Simulation summary

PBEsol gives a MoCoNi<sub>2</sub>Si<sub>5</sub>(010) slab [Imm2] (t<sub>film</sub> = 5.7 Å) an electron work function of 4.74 eV.